Simulation summary

compound; case; functional; magnetization M [μB/atom]; measured
rhombohedral bismuth ferrite; +1.2% (0001) biaxial strain; DFT-PBEsol; 0.00; BiFeO3 (perovskite): saturation moment per atom = 0.01 μB (in a saturating field, 5 K, weak ferromagnetism of canted antiferromagnet, epitaxial film, SQUID magnetometry)